r2SCAN+rVV10 run on Sr2CaAlO (space group P4/mmm, #123) finished: normalized volume derivative of the magnetic moment, (V/M)(dM/dV) = -0.10, bulk modulus −V(∂P/∂V) = 45.7 GPa
r2SCAN+U run on Sr3Mn2WO9 (space group P-3m1, #164) finished: normalized volume derivative of the magnetic moment, (V/M)(dM/dV) = 0.29, bulk modulus −V(∂P/∂V) = 158 GPa
r2SCAN run on Ba3AgAl (space group P21/m) finished: normalized volume derivative of the magnetic moment, (V/M)(dM/dV) = 0.78, bulk modulus −V(∂P/∂V) = 16.5 GPa
r2SCAN run on CoRh4 (space group R-3m) finished: normalized volume derivative of the magnetic moment, (V/M)(dM/dV) = 1.44, bulk modulus −V(∂P/∂V) = 257 GPa
r2SCAN run on Ti2CrPt9 (space group P4/mmm) finished: normalized volume derivative of the magnetic moment, (V/M)(dM/dV) = 0.47, bulk modulus −V(∂P/∂V) = 248 GPa
r2SCAN run on SrLaMg2 (space group P4/mmm, #123) finished: normalized volume derivative of the magnetic moment, (V/M)(dM/dV) = 9.21, bulk modulus −V(∂P/∂V) = 26.4 GPa
r2SCAN run on Gd8Sn3O8 (space group C2/m) finished: normalized volume derivative of the magnetic moment, (V/M)(dM/dV) = 0.02, bulk modulus −V(∂P/∂V) = 90.7 GPa
r2SCAN run on La6FeGe2 (space group P-62m, #189) finished: normalized volume derivative of the magnetic moment, (V/M)(dM/dV) = 1.23, bulk modulus −V(∂P/∂V) = 47.8 GPa